Relaxed structures from a DFT study of an In dangling bond (backed by two As and two O) near the interface of Al2O3 on In-terminated InAs(001)

They can include metastable forms and reference structures, such as a clean host or a free molecule. Learned potentials proposed many of the starting structures, and made any amorphous part.

A reaction's end (Al62As40H3In48O105, net moment 1 μB), relaxed in r2SCAN:
258
Lattice="12.2171 0 0 0 12.2171 0 -0.1269 -0.2775 28.9809" pbc="T T T"
In 3.299 5.45 0.001
In 2.697 0.213 0.325
In 6.311 8.75 0.523
In 11.955 9.047 0.509
In 6.173 3.033 0.621
In 8.945 6.128 0.567
In 9.239 11.845 0.651
As 1.374 4.215 1.415
As 4.424 7.337 1.629
As 1.457 10.611 1.77
As 10.725 1.379 1.881
As 4.409 1.52 1.852
As 7.396 10.622 1.99
As 7.536 4.608 2.15
As 10.627 7.433 2.068
In 0.066 5.824 3.243
In 2.99 8.991 3.208
In 2.84 3.032 3.317
In 9.147 2.953 3.386
In 9.046 9.059 3.41
In 0.004 12.093 3.436
In 5.885 12.178 3.443
In 5.872 6.07 3.495
As 1.479 7.476 4.791
As 7.537 1.443 4.873
As 1.459 1.458 4.933
As 4.37 4.476 4.934
As 10.688 4.462 4.89
As 7.493 7.573 4.933
As 4.421 10.527 4.867
As 10.605 10.589 4.901
In 5.985 2.958 6.403
In 9.064 5.995 6.365
In 12.13 8.989 6.357
In 2.956 12.097 6.421
In 9.052 12.117 6.415
In 12.126 2.944 6.468
In 2.927 6.046 6.475
In 6.009 9.104 6.452
As 4.475 1.422 7.946
As 10.551 1.444 7.95
As 7.513 4.496 7.92
As 10.565 7.515 7.922
As 1.407 10.559 7.904
As 1.396 4.508 7.985
As 4.531 7.53 7.965
As 7.518 10.631 7.979
In 3.021 9.108 9.417
In 12.097 12.114 9.416
In 5.998 -0.061 9.522
In 2.945 2.974 9.464
In 9.024 2.985 9.471
In 6.001 5.97 9.535
In 12.02 5.971 9.507
In 9.036 9.047 9.46
As 1.479 7.527 10.836
As 10.558 10.629 10.946
As 1.381 1.45 10.963
As 7.489 1.516 11.046
As 7.535 7.516 11.041
As 4.45 10.645 11.04
As 4.454 4.428 11.076
As 10.495 4.458 11.09
In 0.119 9.213 12.276
In 2.95 0.043 12.534
In 9.038 -0.042 12.482
In 2.809 5.962 12.484
In 5.94 9.015 12.513
In 12.002 2.841 12.551
In 5.964 2.941 12.701
In 9.044 6.069 12.684
As 10.988 7.614 13.766
As 4.231 7.586 13.979
As 7.49 10.627 13.952
As 1.251 10.88 13.978
As 1.305 4.378 14.072
As 10.515 1.341 14.224
As 4.474 1.348 14.272
As 7.331 4.592 14.266
O 8.372 7.363 15.056
In 9.459 9.337 15.052
H 9.001 6.706 15.441
In 2.838 9.431 15.368
In 8.721 2.755 15.509
In 3.059 3.135 15.571
In 12.094 6.004 15.552
In 5.41 5.976 15.729
H 7.587 7.511 15.716
In 6 11.869 15.769
In 11.872 11.959 15.909
O 7.23 1.416 16.2
O 4.664 10.094 16.214
O 11.095 10.005 16.307
O 10.266 5.668 16.431
O 3.85 4.797 16.572
O 6.706 7.863 16.714
O 1.383 6.584 17.011
Al 5.194 8.681 17.123
O 1.347 -0.049 17.227
O 8.272 10.28 17.176
O 4.209 7.254 17.258
O 2.35 2.499 17.439
O 1.826 9.461 17.408
O 9.248 3.034 17.524
O 9.47 8.065 17.611
O 11.514 1.436 17.682
Al 3.027 5.955 17.711
Al 9.41 6.264 17.792
Al 7.158 1.334 17.937
Al 7.757 8.733 17.89
Al 10.747 9.291 17.864
Al 0.996 1.491 18.036
O 6.016 0.02 18.06
Al 1.293 7.96 18.103
O 7.853 5.451 18.268
Al 1.933 10.967 18.348
O 5.954 9.507 18.512
O 8.7 0.701 18.567
Al 8.74 11.19 18.578
Al 10.15 1.929 18.709
Al 8.244 3.81 18.733
O 6.773 2.808 18.821
O 10.468 10.773 18.795
O 11.971 8.446 18.881
O 2.548 4.747 19.045
Al 5.176 11.054 19.003
O 3.496 11.155 18.954
Al 2.859 3.016 19.069
O 2.486 7.285 19.203
O 10.057 6.039 19.395
O 7.627 7.755 19.405
O 5.369 5.091 19.505
O 1.586 1.915 19.712
Al 6.495 6.368 19.68
O 0.848 11.435 19.818
O 11.755 3.49 19.853
O 8.105 10.191 19.883
O 9.259 3.104 20.017
O 4.231 2.537 20.102
Al 5.733 3.528 20.088
Al 11.285 11.531 20.146
O 10.725 0.982 20.295
Al 11.127 5.002 20.342
O 0.235 6.188 20.308
O 5.32 7.722 20.27
Al 6.593 9.05 20.312
Al 1.878 5.557 20.485
Al 3.608 7.787 20.472
Al 11.637 7.789 20.556
Al 9.068 6.649 20.807
O 5.595 10.619 20.758
O 9.916 8.181 20.991
Al 0.567 2.715 21.073
O 7.487 6.019 21.174
O 3.019 9.29 21.213
Al 1.652 -0.117 21.322
Al 9.996 2.245 21.385
Al 8.987 9.749 21.409
O 3.061 6.439 21.472
O 10.657 10.564 21.494
O 3.402 -0.043 21.574
O 5.977 1 21.628
Al 4.253 1.544 21.639
O 6.695 3.533 21.582
O 1.573 4.146 21.612
O 10.178 5.517 21.765
Al 4.13 10.508 21.926
O 0.299 8.257 21.957
O 7.407 8.816 21.978
O 1.017 1.286 22.11
O 8.336 11.194 22.305
Al 6.632 11.679 22.277
O 11.336 2.789 22.401
O 0.912 10.884 22.386
O 8.791 1.695 22.51
Al 1.7 9.274 22.468
Al 7.046 2.12 22.608
Al 7.073 5.145 22.66
O 3.922 2.611 22.938
Al 4.015 6.371 22.93
O 5.272 5.139 22.964
O 4.835 7.887 23.086
Al 11.5 10.765 23.059
O 5.4 10.848 23.17
Al 1.404 4.565 23.358
Al 6.534 8.142 23.397
Al 9.003 0.155 23.52
O 10.896 0.205 23.498
O 8.515 4.427 23.453
O 0.051 5.637 23.471
Al 0.011 1.582 23.569
Al 10.349 5.21 23.559
O 3.055 10.331 23.571
O 7.145 0.511 23.8
Al 0.019 7.489 23.78
O 1.801 8.195 23.831
Al 4.825 3.703 23.902
O 2.806 5.525 24.009
O 7.219 6.603 23.957
O 6.423 2.857 24.166
O 0.998 3.1 24.248
O 10.397 6.884 24.25
O 11.544 9.396 24.156
Al 4.286 11.275 24.429
O 4.517 0.654 25.028
Al 8.347 3.607 25.029
O 6.576 9.056 24.979
O 8.959 11.288 24.976
Al 2.696 9.146 25.052
O 0.739 0.834 25.185
O 10.131 4.106 25.175
Al 6.519 1.251 25.342
O 4.536 4.52 25.512
Al 7.495 10.44 25.565
Al 3.39 5.91 25.687
O 0.332 7.525 25.665
O 3.601 7.711 25.734
O 8.219 1.984 25.834
Al 1.332 2.423 25.844
Al 7.342 6.388 25.758
O 4.22 10.133 25.777
Al 12.005 9.291 25.896
Al 10.463 6.959 26.002
O 1.466 10.122 25.997
O 7.3 4.603 26.11
Al 5.22 8.402 26.198
O 6.461 11.719 26.235
O 11.419 10.941 26.41
Al 0.735 11.763 26.41
O 8.763 7.098 26.489
Al 4.12 1.384 26.595
O 5.876 6.839 26.56
Al 9.729 11.131 26.604
O 5.663 2.244 26.658
O 2.809 2.414 26.66
Al 5.699 4.044 26.747
Al 10.931 4.015 26.742
O 10.719 8.486 26.909
O 0.205 3.119 26.964
O 2.278 5.638 27.024
O 11.384 5.705 26.981
O 8.413 9.95 26.963
Al 0.746 6.584 27.136
Al 5.108 10.965 27.117
Al 8.74 1.8 27.564
O 4.047 -0.023 27.721
O 9.494 0.213 27.704
O 5.506 9.383 27.727
O 10.076 2.915 27.83
Al 9.106 8.565 27.783
O 0.994 0.389 27.962
H 9.108 5.027 28.092
O 5.036 4.265 28.366
O 0.929 7.59 28.495
O 7.544 1.672 28.788
In 11.951 2.086 28.787
O 8.024 7.739 28.945
O 10.033 9.773 28.948

A reaction's end (Al62As40H3In48O105, net moment 1 μB), relaxed in r2SCAN:
258
Lattice="12.2171 0 0 0 12.2171 0 -0.1269 -0.2775 28.9809" pbc="T T T"
In 3.305 5.442 0.008
O 10.133 10.047 0.039
In 2.725 0.199 0.325
In 8.947 6.134 0.54
In 6.308 8.748 0.509
In 11.945 9.03 0.475
In 6.185 3.003 0.599
In 9.217 11.874 0.619
As 1.396 4.186 1.425
As 4.447 7.312 1.635
As 1.47 10.578 1.749
As 10.74 1.351 1.887
As 4.432 1.498 1.862
As 7.407 10.611 1.983
As 7.56 4.577 2.126
As 10.641 7.404 2.055
In 0.077 5.789 3.224
In 2.993 8.954 3.19
In 2.857 2.999 3.325
In 9.16 2.922 3.371
In 9.056 9.034 3.381
In 0.022 12.048 3.42
In 5.899 12.142 3.443
In 5.9 6.029 3.485
As 1.504 7.421 4.785
As 1.481 1.402 4.929
As 7.565 1.397 4.871
As 4.401 4.435 4.938
As 10.719 4.406 4.877
As 7.522 7.533 4.926
As 4.441 10.47 4.855
As 10.627 10.539 4.894
In 9.101 5.94 6.335
In 12.153 8.929 6.341
In 6.015 2.906 6.397
In 6.016 9.041 6.448
In 2.978 12.031 6.405
In 9.071 12.061 6.41
In 12.135 2.87 6.463
In 2.942 5.986 6.48
As 4.515 1.339 7.926
As 7.564 4.437 7.896
As 10.62 7.422 7.907
As 1.432 10.495 7.89
As 10.573 1.369 7.965
As 1.418 4.417 7.983
As 4.533 7.479 7.976
As 7.547 10.557 7.972
In 2.965 2.859 9.445
In 3.009 9.048 9.439
In 9.079 8.95 9.419
In 12.121 12.021 9.421
In 9.05 2.926 9.475
In 6.048 5.91 9.493
In 12.06 5.879 9.521
In 6.032 12.085 9.519
As 1.505 7.428 10.864
As 10.623 10.47 10.922
As 1.402 1.349 10.969
As 7.542 1.429 11.047
As 4.525 4.318 10.987
As 7.588 7.434 11.003
As 4.472 10.584 11.035
As 10.531 4.372 11.119
In 2.972 5.888 12.417
In 0.034 8.963 12.365
In 9.098 12.018 12.413
In 6.011 8.963 12.464
In 2.927 -0.085 12.567
In 12.067 2.764 12.59
In 5.957 2.826 12.672
In 9.054 5.966 12.691
As 4.41 7.453 13.926
As 10.816 7.495 13.928
As 7.479 10.621 13.915
As 1.425 4.381 13.982
As 1.397 10.537 13.994
As 10.67 1.072 14.138
As 7.281 4.556 14.226
As 4.392 1.344 14.265
H 9.533 4.048 14.488
H 7.307 7.765 15.131
In 9.345 9.309 15.153
In 8.862 2.52 15.33
In -0.011 5.906 15.535
In 2.942 9.095 15.496
In 3.102 3.232 15.613
O 8.125 7.59 15.61
In 5.875 11.837 15.702
In 5.588 5.938 15.801
In 12.054 11.708 15.785
O 7.218 1.311 15.936
O 4.761 10.011 16.122
O 11.07 9.913 16.304
O 3.885 4.968 16.6
O 10.905 5.027 16.761
O 1.315 6.679 17.033
O 3.697 7.677 17.103
O 1.253 0.073 17.238
O 6.243 7.392 17.206
O 8.326 9.744 17.221
Al 5.101 8.718 17.29
O 2.315 2.597 17.431
O 8.913 2.637 17.38
O 9.784 7.684 17.513
Al 7.95 7.957 17.475
O 1.746 9.611 17.465
Al 7.253 1.344 17.711
O 11.417 1.611 17.685
Al 9.806 5.908 17.698
Al 2.941 6.083 17.676
O 8.142 5.311 17.797
O 5.996 0.07 17.894
Al 10.744 9.149 17.862
Al 0.877 1.641 18.007
Al 1.319 8.071 18.133
O 8.64 0.412 18.375
Al 1.89 11.114 18.372
Al 8.185 3.745 18.534
Al 8.666 10.905 18.486
Al 9.956 1.695 18.635
O 5.744 9.634 18.602
O 6.685 2.764 18.684
O 10.421 10.629 18.793
O 12.008 8.467 18.947
O 3.45 11.43 18.939
O 2.54 4.839 19.034
Al 5.131 11.236 19
Al 2.818 3.098 19.076
O 2.447 7.332 19.279
O 7.678 7.674 19.314
O 5.492 5.098 19.382
O 9.999 5.906 19.439
O 1.471 2.094 19.689
O 9.134 2.946 19.814
Al 6.385 6.486 19.767
O 0.807 11.483 19.85
O 8.046 10.222 19.939
Al 5.765 3.517 20.015
O 4.194 2.617 20.111
Al 11.22 11.479 20.118
O 10.634 0.906 20.234
O 11.505 3.459 20.23
Al 6.6 9.145 20.183
O 5.29 7.801 20.275
O 0.214 6.218 20.371
Al 11.098 5.082 20.504
Al 1.882 5.641 20.494
Al 3.581 7.867 20.524
Al 11.64 7.845 20.601
Al 8.99 6.716 20.692
O 5.588 10.765 20.77
O 9.902 8.207 20.933
Al 10.096 2.35 21.245
Al 0.587 2.768 21.19
O 7.432 6.08 21.179
O 3.016 9.377 21.234
Al 1.623 -0.107 21.357
Al 8.953 9.762 21.412
O 6.699 3.583 21.539
O 3.08 6.488 21.497
O 10.644 10.546 21.518
O 3.377 0.022 21.603
O 5.962 1.078 21.624
O 1.59 4.215 21.636
Al 4.239 1.614 21.651
O 10.1 5.637 21.839
O 7.375 8.821 21.925
Al 4.141 10.599 21.932
O 0.306 8.291 22.006
O 1.043 1.315 22.145
Al 6.625 11.732 22.224
O 8.319 11.205 22.318
O 8.839 1.742 22.388
O 0.901 10.906 22.43
O 11.322 2.748 22.541
Al 1.712 9.319 22.514
Al 7.101 2.176 22.562
Al 7.079 5.176 22.654
O 3.905 2.663 22.964
O 5.278 5.177 22.972
Al 4.022 6.407 22.96
O 4.832 7.924 23.105
Al 11.482 10.758 23.078
O 5.414 10.917 23.181
Al 9.026 0.218 23.442
Al 1.41 4.606 23.393
Al 6.542 8.173 23.37
O 10.912 0.193 23.523
O 8.505 4.453 23.468
O 0.044 5.667 23.491
Al 0.004 1.576 23.608
Al 10.316 5.268 23.597
O 3.063 10.376 23.601
O 7.185 0.599 23.76
Al 0.024 7.517 23.817
Al 4.843 3.738 23.906
O 1.814 8.232 23.869
O 2.808 5.579 24.036
O 7.229 6.643 23.963
O 6.444 2.908 24.155
O 11.551 9.406 24.204
O 1.049 3.135 24.284
O 10.416 6.926 24.315
Al 4.302 11.319 24.442
O 8.964 11.356 24.937
O 4.535 0.699 25.043
Al 8.334 3.645 25.041
O 6.596 9.088 24.966
Al 2.718 9.184 25.079
O 0.749 0.858 25.223
O 10.105 4.172 25.224
Al 6.537 1.295 25.312
O 4.543 4.552 25.524
Al 7.524 10.476 25.528
Al 3.405 5.947 25.704
O 0.36 7.539 25.71
Al 7.361 6.435 25.761
O 3.62 7.747 25.765
O 4.246 10.17 25.788
O 8.223 2.028 25.852
Al 1.353 2.452 25.869
Al 12.026 9.301 25.935
O 1.485 10.141 26.042
O 7.303 4.65 26.125
Al 10.486 6.972 26.061
Al 5.248 8.443 26.192
O 6.492 11.752 26.211
O 11.431 10.948 26.439
Al 0.746 11.779 26.435
O 8.78 7.147 26.511
Al 9.744 11.209 26.536
Al 4.145 1.419 26.612
O 5.901 6.884 26.579
O 5.688 2.28 26.666
O 2.813 2.421 26.726
Al 10.929 4.034 26.77
Al 5.71 4.081 26.754
O 8.473 9.991 26.924
O 0.196 3.118 26.983
O 2.303 5.644 27.045
O 11.406 5.714 27.034
O 10.775 8.48 27.006
Al 5.152 11.003 27.114
Al 0.771 6.587 27.171
Al 8.748 1.821 27.568
O 4.088 0.005 27.736
O 9.541 0.252 27.688
O 5.547 9.422 27.728
Al 9.115 8.608 27.798
O 10.072 2.944 27.873
O 1.002 0.387 27.998
H 9.061 5.04 28.054
O 5.05 4.272 28.382
O 0.974 7.549 28.561
O 7.567 1.613 28.807
In 11.944 2.076 28.792
O 8.031 7.758 28.954

A reaction's end (Al62As40H3In48O105, net moment 1 μB), relaxed in r2SCAN:
258
Lattice="12.2171 0 0 0 12.2171 0 -0.1269 -0.2775 28.9809" pbc="T T T"
In 3.297 5.422 0.02
O 10.119 10.022 0.003
In 2.699 0.168 0.322
In 8.935 6.121 0.532
In 6.3 8.745 0.508
In 11.932 9.022 0.463
In 6.167 2.961 0.599
In 9.206 11.845 0.62
As 1.376 4.187 1.425
As 4.426 7.319 1.615
As 1.442 10.572 1.75
As 10.719 1.326 1.897
As 4.395 1.491 1.851
As 10.623 7.406 2.04
As 7.388 10.605 1.978
As 7.54 4.57 2.093
In 0.063 5.802 3.212
In 2.982 8.963 3.175
In 9.151 2.934 3.348
In 2.841 3.014 3.315
In 5.89 6.044 3.449
In 9.047 9.037 3.371
In 0.015 12.051 3.426
In 5.878 12.154 3.425
As 7.54 1.426 4.837
As 1.478 7.45 4.761
As 4.413 10.497 4.837
As 1.462 1.428 4.915
As 10.689 4.438 4.855
As 4.389 4.462 4.903
As 7.493 7.552 4.9
As 10.603 10.557 4.876
In 9.068 5.971 6.313
In 12.135 8.964 6.319
In 5.994 2.939 6.364
In 12.119 2.914 6.429
In 2.932 6.022 6.435
In 6.004 9.083 6.414
In 2.961 12.068 6.39
In 9.051 12.096 6.37
As 4.489 1.393 7.899
As 10.545 1.42 7.913
As 1.405 4.468 7.935
As 7.528 4.474 7.874
As 4.509 7.528 7.927
As 10.566 7.49 7.868
As 1.4 10.545 7.869
As 7.517 10.616 7.935
In 2.94 2.918 9.41
In 9.019 2.954 9.432
In 12.027 5.943 9.428
In 6.009 5.969 9.448
In 9.05 9.035 9.394
In 3.006 9.107 9.392
In 12.093 12.098 9.379
In 6.015 -0.067 9.485
As 1.444 7.509 10.777
As 1.374 1.419 10.938
As 10.553 10.611 10.9
As 7.508 1.492 11.034
As 4.471 4.407 10.96
As 10.541 4.41 11.027
As 7.544 7.506 10.956
As 4.461 10.646 10.993
In 0.041 9.133 12.241
In 2.845 5.946 12.344
In 5.975 9.023 12.438
In 9.049 -0.087 12.474
In 2.94 0.01 12.506
In 9.057 5.998 12.527
In 12.02 2.813 12.556
In 5.959 2.967 12.619
As 4.237 7.579 13.81
As 10.825 7.619 13.754
As 7.445 10.635 13.948
As 1.365 10.668 13.936
As 1.358 4.438 13.982
As 10.568 1.268 14.215
As 4.424 1.425 14.191
As 7.358 4.624 14.193
In 9.398 9.384 15.111
H 7.994 6.71 15.259
In 8.686 2.678 15.372
In 3.124 3.286 15.524
In 0.007 6.111 15.454
In 2.873 9.215 15.472
In 5.444 6.121 15.601
In 11.999 11.744 15.73
In 5.845 11.924 15.705
O 8.666 7.158 15.799
H 9.479 6.492 15.862
O 7.15 1.381 16.022
O 4.655 10.151 16.113
O 11.122 9.876 16.32
O 10.535 5.548 16.465
O 3.91 4.98 16.552
O 6.441 7.737 16.663
O 1.338 6.71 17.04
O 3.85 7.616 17.066
O 8.341 9.823 17.141
Al 5.146 8.805 17.151
O 1.156 0.067 17.261
O 2.38 2.589 17.354
O 8.932 2.723 17.434
Al 7.957 8.091 17.536
O 1.815 9.625 17.503
Al 3.003 6.101 17.648
Al 7.248 1.362 17.784
O 11.471 1.872 17.803
O 6.029 0.056 17.946
Al 9.76 6.04 17.92
O 9.748 7.822 17.852
Al 10.812 9.215 17.924
Al 0.929 1.678 17.961
O 8.141 5.38 18.078
Al 1.364 8.088 18.16
O 8.679 0.465 18.398
Al 1.865 11.153 18.407
Al 8.674 10.949 18.468
Al 8.209 3.76 18.65
O 5.621 9.619 18.597
Al 9.989 1.763 18.709
O 6.721 2.772 18.779
O 10.434 10.696 18.798
O 3.418 11.554 18.943
Al 2.946 3.104 18.968
O 2.591 4.834 18.99
O 12.074 8.504 18.991
Al 5.083 11.247 18.999
O 7.447 7.754 19.208
O 2.517 7.325 19.259
O 5.481 5.128 19.478
O 1.613 2.097 19.622
O 10.164 5.873 19.587
O 9.23 3.022 19.894
Al 6.415 6.488 19.879
O 8.041 10.199 19.891
O 0.787 11.514 19.898
O 4.23 2.623 20.102
Al 5.781 3.541 20.077
Al 6.552 9.15 20.155
Al 11.195 11.511 20.169
O 10.628 0.936 20.306
O 0.314 6.199 20.397
O 5.294 7.798 20.401
O 11.59 3.375 20.52
Al 1.995 5.651 20.472
Al 3.592 7.901 20.544
Al 11.661 7.826 20.604
Al 11.257 5.03 20.654
O 5.551 10.785 20.759
Al 9.163 6.547 20.959
O 9.901 8.133 20.989
Al 0.876 2.767 21.073
O 7.523 6.067 21.225
O 2.983 9.405 21.227
Al 1.548 -0.081 21.432
Al 10.121 2.383 21.386
Al 8.918 9.73 21.398
O 3.113 6.517 21.519
O 10.612 10.511 21.518
O 3.304 0.072 21.641
O 6.714 3.587 21.584
O 1.744 4.207 21.614
O 5.935 1.089 21.66
Al 4.232 1.631 21.655
O 7.36 8.814 21.908
Al 4.098 10.636 21.931
O 10.186 5.479 21.956
O 0.304 8.277 22.009
O 0.851 1.376 22.134
Al 6.603 11.736 22.235
O 8.285 11.178 22.304
O 8.787 1.674 22.356
Al 1.683 9.325 22.529
O 0.852 10.914 22.476
Al 7.091 2.173 22.612
Al 7.107 5.146 22.713
O 3.84 2.706 22.935
O 11.006 2.958 22.966
O 5.303 5.17 23.002
Al 4.06 6.417 22.981
Al 11.425 10.737 23.102
O 4.841 7.93 23.189
O 5.375 10.927 23.172
Al 8.992 0.188 23.436
Al 1.548 4.566 23.4
O 0.172 5.597 23.447
Al 6.558 8.167 23.369
O 10.866 0.197 23.496
O 8.472 4.327 23.528
O 3.03 10.384 23.594
Al 12.09 1.674 23.675
Al 10.493 4.925 23.658
O 7.17 0.567 23.785
Al 0.045 7.421 23.828
Al 4.808 3.729 23.921
O 7.269 6.628 23.94
O 1.815 8.216 23.857
O 2.884 5.577 24.061
O 6.353 2.838 24.184
O 11.499 9.359 24.196
O 1.107 3.124 24.298
O 10.503 6.709 24.322
Al 4.274 11.312 24.446
O 8.955 11.326 24.933
O 6.599 9.078 24.956
O 4.496 0.69 25.054
Al 8.353 3.614 25.129
Al 2.687 9.171 25.083
O 0.64 0.889 25.249
Al 6.504 1.272 25.332
O 10.089 4.123 25.357
Al 7.509 10.466 25.526
O 4.519 4.487 25.555
Al 3.469 5.955 25.748
Al 7.339 6.395 25.737
O 0.395 7.523 25.706
O 3.571 7.76 25.802
O 4.234 10.154 25.776
O 8.19 1.998 25.9
Al 1.328 2.449 25.905
Al 12.004 9.264 25.917
Al 10.465 6.896 26.05
O 1.456 10.147 26.013
O 7.276 4.62 26.153
Al 5.221 8.432 26.151
O 6.467 11.731 26.213
O 11.404 10.908 26.429
Al 0.697 11.771 26.425
O 5.822 6.83 26.465
O 8.752 7.114 26.48
Al 9.723 11.175 26.541
Al 4.119 1.38 26.641
O 5.667 2.229 26.719
O 2.779 2.365 26.771
Al 5.69 4.028 26.774
Al 10.911 4.03 26.898
O 8.447 9.966 26.919
O 0.185 3.115 27.035
O 10.749 8.429 26.966
O 2.324 5.636 27.059
O 11.427 5.709 27.073
Al 5.138 10.965 27.116
Al 0.792 6.588 27.174
Al 8.738 1.782 27.609
O 4.07 -0.045 27.747
O 9.535 0.218 27.691
O 5.546 9.377 27.7
Al 9.1 8.575 27.769
O 0.971 0.352 27.997
O 10.058 2.901 27.958
H 9.132 5.055 28.038
O 5.042 4.254 28.398
O 0.985 7.576 28.549
O 7.559 1.551 28.847
In 11.949 2.03 28.829
O 8.002 7.726 28.915
